First-principles data

Ag diffusing interstitially in 4H-carborundum (path: the lowest for long-range travel within one plane, charge +1) was studied in r2SCAN meta-GGA (remark: a rival form or path lies close; not checked against measurements), where its lowest principal value of the elastic dipole difference, saddle point minus orientation-averaged ground state (positive = expansive) equals -4.2 eV, its middle eigenvalue of ΔP = P<sub>saddle</sub> − ⟨P<sub>ground</sub> state⟩, with ⟨ ⟩ the average over orientations (positive for lattice expansion) equals -0.4 eV and its maximum eigenvalue of the elastic dipole difference P<sub>saddle</sub> − ⟨P<sub>gs</sub>⟩, with ⟨ ⟩ the average over orientations (positive = expansive) equals 11.2 eV. Be migration by the interstitial mechanism in HfO2 (Pca21) (path: the lowest for long-range travel along one line, charge +2) was studied in GGA-PBEsol (remark: not checked against measurements), where its lowest principal value of the elastic dipole difference, saddle point minus orientation-averaged ground state (positive = expansive) equals -6.4 eV, its middle eigenvalue of ΔP = P<sub>saddle</sub> − ⟨P<sub>ground</sub> state⟩, with ⟨ ⟩ the average over orientations (positive for lattice expansion) equals -0.9 eV and its maximum eigenvalue of the elastic dipole difference P<sub>saddle</sub> − ⟨P<sub>gs</sub>⟩, with ⟨ ⟩ the average over orientations (positive = expansive) equals 5.8 eV.